Calculated properties

Within DFT-PBE, SnSiGe2 [Cm] (Cm order with 44% unlike pairs) is found to have a density of 4.707 g/cm³, a mean distance to the nearest neighbour of 2.486 Å, a lattice constant a of 21.71 Å, a lattice constant b of 4.172 Å, a lattice constant c of 7.239 Å and a β of the conventional cell of 109.4 °.
Within rVV10, AlBP2 [P-6m2] is found to have a density of 1.893 g/cm³, a mean distance to the nearest neighbour of 2.113 Å, a lattice constant a of 3.660 Å, a lattice constant c of 7.541 Å and a mean distance from the P site to its 3 nearest neighbours of 2.113 Å.